compound & system & functional & remark & energy relative to AbBcBbA BcCaCcB stacking [meV per unit cell] & interlayer spacing between the facing atomic planes [Å] & electrostatic potential step (vacuum above minus below) [mV] & interlayer shear mode of rigid layers [cm-1] & interlayer breathing mode of rigid layers [cm-1] \\
\hline
bilayer of WSiGeN4 (N-Ge-N-W-N-Si-N from the bottom) on MoSi2N4 in AbBcBbA CaAbAaC stacking & stacking notation starts at the bottom, capitals mark anions, common in-plane lattice imposed on the layers & rev-vdW-DF2 & not checked against measurements & 4.65 & 2.965 & 463.4 & 15.0 & 28.6 \\